First-principles data

Pd$_3$Co$_2$ [Cmmm]
functional: PET-OMat-S (machine-learned potential)
lowest optical phonon at the zone centre (negative if imaginary): 87.52 cm⁻¹

ordered CaAl$_{0.5}$Ga$_{0.5}$N [Ima2]
functional: PBEsol
volume: 15.6 Å³/atom